With PBEsol ΔSCF on HSE06 geometries, we obtain for a Si atom (bonded to 1 H at 1.46 Å and 3 O at 1.60 to 1.62 Å; bonded to the added H; 2.7 Å into the amorphous SiO2 from the interface) at interstitial H (charge -1; 4.1 Å into the amorphous SiO2 from the interface) in a stack of m-HfO2(001) on a-SiO2 (remark: atoms' shifts narrowly missed their lab check; one small model of the interface; the frozen core made Si's shifts 12% too large in test molecules) a core-level Si 2p binding-energy shift (relative to the same atom without the defect) of -0.66 eV, an initial-state part of the Si 2p shift (relative to the same atom without the defect) of -0.75 eV and a final-state (screening) part of the Si 2p shift (relative to the same atom without the defect) of 0.09 eV.
Calculations on DB_Ge (Ge2O back-bond configuration) with added Br near the GeO2/Ge(001) interface (z = 0.8 Å into Ge, with z = 0 at interface 1) with r²SCAN (remark: one site in one model; shallow levels aren't counted; a lower structure may be missing) yield a stable charge across the gap of Ge of 0.00 e.
Calculations on a beryllium substitutional in C (Fd-3m) (charge -1, spin 1/2, about C3v symmetry, nucleus: C with 3 C at 1.50 to 1.53 Å and 1 Be at 1.63 Å, 2.72 Å from the atom with the most spin, mean of 3 alike) with HSE yield an isotropic ¹³C hyperfine coupling a of 11.6 MHz, an axial ¹³C hyperfine coupling b (A∥ = a + 2b) of 5.67 MHz, a net spin on the atom (in its Voronoi cell) of 0.040 electrons, a net s spin on the atom (in its PAW sphere) of 0.002 electrons and a net p spin on the atom (in its PAW sphere) of 0.027 electrons.
With harmonic transition-state theory on optB88-vdW//rev-vdW-DF2, we obtain for the reaction SiH3Cl* → SiH3* + Cl* on Si-terminated IrSi(011) (axes b < a < c) precovered with 4.4 PF3 per nm² (slab area 1.57 × 10⁻¹⁴ cm² per cell) (remark: the same calculation in rev-vdW-DF2 missed its lab check on clean surfaces' barriers; only an estimate, as no saddle converged) a log10 of the forward rate constant in s⁻¹ (200 °C) of 2.2, a log10 of the forward rate constant in s⁻¹ (300 °C) of 3.6, a log10 of the forward rate constant in s⁻¹ (400 °C) of 4.5 and a log10 of the reaction probability per collision from the gas (300 °C, if the layer doesn't block it) of -8.4.
Calculations on the etch step CHF3(g) → CHF (on 1 N) + 2 F (each on 1 Si), with the surface's Si-N parted, and Si-N and Si-N formed (CHF3 breaking its C-F bond) on β-Si3N4(0001) (clean surface) (simulation box with 1.50 nm² in-plane area) with r2SCAN+rVV10 (remark: the surface is metastable, as it has a lower form) yield a F-C distance at the transition state (a bond that the reaction breaks) of 2.41 Å.
With LAK with a full core hole on r2SCAN geometries, we obtain for an O atom (of a hydroxyl; neighbours Zn at 1.97 Å (which has 5 O), Zn at 2.16 Å (4 O), In at 2.22 Å (6 O); H at 0.984 Å; 0.98 Å from the defect) at interstitial H (charge +1; as a hydroxyl; nearest metals Zn at 2.4 Å, In at 2.5 Å, Zn at 2.5 Å, Ga at 2.6 Å and Zn at 2.7 Å) in amorphous InGaZnO_x (In/Ga/Zn molar ratio 3/2/1) (remark: such values missed their lab check; a learned potential made the glass) a shift of the onset of the O K-edge absorption (relative to the same atom without the defect) of 2.29 eV and a shift of the centroid of the O K-edge absorption (relative to the same atom without the defect) of 0.94 eV.
With r²SCAN, we obtain for an O atom (of a hydroxyl; neighbours Ga at 1.87 Å (which has 4 O), Zn at 2.02 Å (4 O); H at 0.970 Å; 0.97 Å from the defect) at interstitial H (charge +1; as a hydroxyl; nearest metals Ga at 2.5 Å, Zn at 2.5 Å, Zn at 2.6 Å, In at 2.8 Å and Ga at 3.0 Å) in amorphous InGaZnO_x (In/Ga/Zn molar ratio 1/2/1) (remark: such values missed their lab check; a learned potential made the glass; the sign means little, as η is near 1) a quadrupole coupling C_Q of ¹⁷O of 7.16 MHz and a field-gradient asymmetry η of 0.97.
Calculations on a surface W atom (bonded to 10 W, and to 3 C of the adsorbate; 0.1 Å above the adsorbate-free surface's top heavy atom) beside intact adsorbed benzaldehyde on uncovered (110) face of tungsten (surface concentration Γ = 0.88 nm⁻²) with r2SCAN+rVV10 yield a shortest bond length W-W of 2.73 Å, a longest bond length W-W of 3.20 Å, a shortest bond length W-C (to the adsorbate) of 2.20 Å and a longest bond length W-C (to the adsorbate) of 2.58 Å.
Calculations on the surface reaction H2O(ads) + O(ads) → 2 OH(ads) on Ir(100) with rev-vdW-DF2 (remark: this method missed its lab check; a lower minimum lies just before the saddle; the top lies below the separated reactants or products) yield an activation barrier from the separately adsorbed reactants of -0.17 eV.
With r2SCAN+rVV10, we obtain for Ba/Ta co-doped orthorhombic Pbcn Hf0.5Zr0.5O2 with 3.12% Ba and 6.25% Ta on the cation sites (zero pressure, one Zr15Hf14Ta2BaO64 SQS) an effective coordination number of Ta of 5.7, a mean bond length of Ta of 1.994 Å, an effective coordination number of Hf of 5.8, a mean bond length of Hf of 2.082 Å, an effective coordination number of Zr of 5.7 and a mean bond length of Zr of 2.095 Å.
Calculations on the carbon-vacancy pair (C_{Si}–Va_{Si}) in 4H-CSi (Si h site and Si k site, spin polarization 2 μB at q=0, 3 μB at q=-1, metastable atomic arrangement at q=0) with DD-r2SCAN (remark: may be a broken-symmetry spin state; the spin is unsure; such values missed their lab check) yield an emission width at 0 K (electron capture at charge 0) of 0.32 eV and an emission width at 0 K (hole capture at charge -1) of 0.33 eV.
Calculations on rock salt Al0.75Sc0.25N with Ca on 4.17% of the cation sites and Hf on 4.17% of the cation sites (stress-free, one quasi-random Al32Sc12Hf2Ca2N48 cell) with r2SCAN+rVV10 yield an effective coordination number of Al of 5.8, a mean bond length of Al of 2.071 Å, an effective coordination number of Sc of 5.9, a mean bond length of Sc of 2.170 Å, an effective coordination number of Ca of 5.9 and a mean bond length of Ca of 2.275 Å.
Calculations on a surface O atom (bonded to H and Ge, and to Zn of the adsorbate; 0.1 Å below the adsorbate-free surface's top heavy atom) beside the adsorbed product of the step O-H* + ZnEt2 → O-ZnEt* + C2H6 on Ge(100)-(2×1) with every dimer capped by one OH and one H, the OH groups aligned on one side of the row (surface concentration Γ = 0.78 nm⁻²) with r2SCAN on r2SCAN+rVV10 geometries (remark: the product may have lower forms) yield a Bader charge of O (ground state) of -1.26 e and a Bader charge of O (with the core hole, counting its charge) of -0.80 e.
With r2SCAN on HSE06 geometries, we obtain for the lanthanum-vacancy pair (La_{Zr}–Va_{O}) in zircon (O4SiZr) (charge -2, spin 1/2, about Cs symmetry, nucleus: O with 1 Si at 1.62 Å, 1 Zr at 2.10 Å and 1 La at 2.47 Å, 5.19 Å from the atom with the most spin, mean of 2 alike) (remark: in a test radical the isotropic part was over 25% off the all-electron value) an isotropic ¹⁷O hyperfine coupling a of -7.03 MHz and an axial ¹⁷O hyperfine coupling b (A∥ = a + 2b) of -1.29 MHz.
With r2SCAN+rVV10, we obtain for the band of the torsion of CH3 bonded to N (mixed with the skeletal bend at Hf bonded to three N and O; 2 modes per cell) at the reacting site after the step O-H* + Hf(NMe2)4 → O-Hf(NMe2)3* + HNMe2 on Si0.5Ge0.5(100) decorated with OH on each dimer's Si atom and H on its Ge atom, zigzag along the row (computational cell 1.2 nm² in area) (remark: not checked against measurements; one random arrangement of the alloy; the product may have lower forms) an infrared intensity (per cell, field normal to the surface) of 1.4 km/mol.
Calculations on a Ga atom (bonded to 5 O; 3.29 Å from the defect) at two interstitial H from a split H2 (charge 0; as one H on metal and a hydroxyl; the metals nearest to either H are Zn at 1.7 Å, Zn at 1.8 Å, Zn at 2.2 Å, In at 2.6 Å and In at 2.8 Å) in amorphous In-Ga-Zn oxide (In:Ga:Zn = 2:1:3) with HSE06 on r2SCAN geometries (remark: such values missed their lab check; a learned potential made the glass) yield a quadrupole coupling C_Q of ⁷¹Ga of -10.2 MHz.
With RPBE//rev-vdW-DF2, we obtain for SiH2CH3(ads) → CH3(ads) + SiH2(ads) on Pt(111) (remark: the path may rise further; only an estimate, as no saddle converged; further bonds break past the saddle) an activation barrier from the adsorbed reactant of 0.00 eV.
Calculations on the gas-phase abstraction Si(CH3)3(N(CH3)2) + CF3 → Si(CH3)3(N(CH2)(CH3)) + CHF3 with transition-state theory with Eckart tunneling on PBE0-D3(BJ)//ωB97X-D3(BJ) yield a log10 of the rate constant in cm³ molecule⁻¹ s⁻¹ (100 °C, high-pressure limit) of -14.4, a log10 of the rate constant in cm³ molecule⁻¹ s⁻¹ (200 °C, high-pressure limit) of -14.5, a log10 of the rate constant in cm³ molecule⁻¹ s⁻¹ (300 °C, high-pressure limit) of -14.5 and a log10 of the rate constant in cm³ molecule⁻¹ s⁻¹ (400 °C, high-pressure limit) of -14.5.
With LAK on r2SCAN geometries, we obtain for the O atom (of those within 4 Å) whose 1s level changes most at an O vacancy (charge 0) in amorphous InGaZnO_x (In/Ga/Zn molar ratio 3/1/1) (remark: such values missed their lab check; a learned potential made the glass; some sites may ionize in a larger cell; some sites aren't minima in HSE06; some sites include a lasting rearrangement of the glass) a size of the quadrupole coupling C_Q of ¹⁷O (mean over the 6 sites where it's bonded to 3 In) of 4.57 MHz, a size of the quadrupole coupling C_Q of ¹⁷O (mean over the 4 sites where it's bonded to 3 In and 1 Ga) of 2.39 MHz and a size of the quadrupole coupling C_Q of ¹⁷O (mean over the 3 sites where it's bonded to 1 In, 1 Ga and 2 Zn) of 2.68 MHz.
Calculations on the gallium-vacancy pair (Ga_{Al}–Va_{Al}) in wurtzite AlN (P63mc) (total spin moment of 1 μB in the -2 charge state and 0 μB in the -3 charge state, with a metastable structure in the -2 charge state) with HISS yield a mass-weighted displacement ΔQ between the charge states (-2/-3) of 1.62 amu^½ Å and a largest displacement of an atom between the charge states (-2/-3) of 0.13 Å.
With PBEsol at r2SCAN's lattice, we obtain for the magnesium-hydrogen pair (Mg_{Sc}–H_{i}) in cubic O3Sc2 (Ia-3) (charge 0, C1 symmetry, local vibrational mode: the 3rd highest of 3, a bend or wag of H across its bond to O) a harmonic wavenumber of 964 cm-1.
Calculations on near-interfacial H_i defect in an a-La2O3/a-SiO2 stack (in amorphous La2O3, 1.6 Å away from interface 2, relaxed coordination 1 × La + 1 × O in charge state +1 and 4 × La in charge state -1) with HSE (remark: one site in one model; includes a wider rearrangement of the stack; not converged with the cell's size; its depth differs with its charge; this method missed its lab check) yield a transition level above valence band of amorphous La2O3 (+1/-1) of 3.21 eV, a transition level below conduction band of amorphous La2O3 (+1/-1) of 1.52 eV, a transition level above valence band of amorphous SiO2 (+1/-1) of 5.35 eV and a transition level below conduction band of amorphous SiO2 (+1/-1) of 2.13 eV.
With RPBE//r2SCAN+rVV10, we obtain for the reaction O-H* + ZrCp(NMe2)3 → O-Zr(C5H5)(NMe2)2* + HNMe2 (first ligand exchange) on Si(100)-2×1 surface with one OH and one H per dimer and all OH groups aligned on one side of the row (simulation box cross-sectional area: 1.18 nm2) (remark: not checked against measurements) an adsorption energy before reaction (negative if bound) of 0.33 eV, a reaction energy (from the separated reactants to the separated products) of -0.52 eV, a reaction energy (from the separated reactants to the separated products, at the best site found) of -0.88 eV, a reaction energy (from the separated reactants to the adsorbed products, before desorption) of 0.56 eV and a desorption energy of the gaseous product of -1.08 eV.
With HSE06 on r2SCAN geometries, we obtain for an O atom (bonded to 1 Ga and 2 Zn; 3.17 Å from the defect) at an O vacancy holding two H (charge +2; as one H on metal and a hydroxyl; the missing O was bonded to 1 Ga and 3 Zn; nearest metals Ga at 1.8 Å, Zn at 1.9 Å, Zn at 2.5 Å, Ga at 3.2 Å and Zn at 3.2 Å) in amorphous Ga-Zn mixed oxide with a molar Ga-to-Zn ratio of 1:5 (remark: such values missed their lab check; a learned potential made the glass) a quadrupole coupling C_Q of ¹⁷O of 3.95 MHz.
Calculations on a free-standing 3.99 nm thick (110) film of Nb (Im-3m) (17 atomic layers) with r²SCAN (remark: a lower magnetic state may have been missed) yield a density of states at the Fermi level of 1.37 states/(eV atom).
Calculations on thermal ALD of MoSi2 on Mo/Si-terminated tetragonal MoSi2(110) from MoBr4, then SiH3Cl (doses: 10 Pa for 2 s then 100 Pa for 10 s, with 5 s purges) with a mean-field microkinetic model on optB88-vdW//rev-vdW-DF2 (worse than guessing on published processes) (remark: this model missed its lab check; growth from the precursor alone may be false; no growth of MoSi2; that may be false, as this functional puts deposition too far uphill) yield a net Mo growth per cycle (100 °C) of 0.00 atoms/nm², a net Si growth per cycle (100 °C) of 0.00 atoms/nm², a net Mo growth per cycle (200 °C) of 0.00 atoms/nm², a net Si growth per cycle (200 °C) of 0.00 atoms/nm², a net Mo growth per cycle (300 °C) of 0.00 atoms/nm² and a net Si growth per cycle (300 °C) of 0.00 atoms/nm².
Calculations on the etch step Cl2(g) → Cl (on 1 Ge) + Cl (on 1 O) (Cl2 breaking its Cl-Cl bond) on bare GeO2 rutile (110) (simulation box with 1.07 nm² in-plane area) with HSE06-D3(BJ)//r2SCAN+rVV10 (remark: not checked against measurements; sensitive to the slab's thickness) yield an activation barrier (from the adsorbed state) of 1.04 eV, a transition-state energy (relative to the separated reactants) of 0.51 eV, a reverse barrier of 1.18 eV and an overall barrier (largest rise from any state to a later one) of 1.04 eV.
Calculations on N-terminated ε-TaN(10-11) slab with F in a subsurface interstitial position (F: 1.2 at./nm², strongest-binding site ≤ 2.15 Å deep) with RPBE on rescaled rev-vdW-DF2 geometries (remark: the same calculation in rev-vdW-DF2 missed its lab check on pure metals; metastable, as a structure with a displaced host atom lies lower) yield an absorption energy (F taken from gaseous HF minus ½ H2, negative if exothermic) of 2.29 eV and an energy relative to F on the surface of 4.52 eV.
Calculations on the sulfur-copper pair (S_{O}–Cu_{i}) in m-HfO2 (ground-state configuration in each charge state) with HSE (remark: not checked against measurements) yield a change in formation energy at a hydrostatic volume change of -1.5% (charge +1, Fermi level at the valence band top) of 154 meV, a change in formation energy at a hydrostatic volume change of +1.5% (charge +1, Fermi level at the valence band top) of -191 meV, a change in formation energy at -2% biaxial strain in the (001) plane (charge +1, Fermi level at the valence band top) of 664 meV, a change in formation energy at +2% biaxial strain in the (001) plane (charge +1, Fermi level at the valence band top) of -688 meV, a change in formation energy at -1% strain under uniaxial stress along [100] (charge +1, Fermi level at the valence band top) of 6 meV and a change in formation energy at +1% strain under uniaxial stress along [100] (charge +1, Fermi level at the valence band top) of -17 meV.
With r2SCAN-D4/SMD//B3LYP-D4, we obtain for HF cleavage of the Si-O bond in Si(CH2CH2CF3)(OH)2-OSiH3, a cluster model of a low-k film or silane monolayer, in aqueous solution (3 additional explicit water molecules, 1 M etchant, associative mechanism) (remark: this method missed its lab check) a Gibbs energy barrier at 25 °C (largest rise from the reactants or any minimum reached first) of 56.7 kJ/mol and a log10 of the Eyring rate per bond in s⁻¹ (25 °C, 1 mol/L of etchant) of 2.9.
Calculations on Si on Zr's site next to a vacancy of O in monoclinic ZrO2 (P21/c) (charge +2, at a 4-fold site of O and a 3-fold site of O, C1 symmetry, local vibrational mode: the 2nd highest of 2) with RPBE at r2SCAN's lattice (remark: its lab check passed, but had no case like this; may lie within the host's longitudinal optical band) yield a harmonic wavenumber of 810 cm-1.
Calculations on cleavage through a sheet of C on N sites in the (100) plane of TiN (Fm-3m) (2.79 C per nm² or 1 per 4 primitive cells of the plane, neutral cell, cut between atomic planes 2.12 Å apart, with Ti and N outermost on both sides) with r²SCAN yield a rigid separation energy (at a rigid opening of 2.2 Å) of 3.472 J/m² and a rigid separation energy (rigidly separated, far apart) of 3.759 J/m².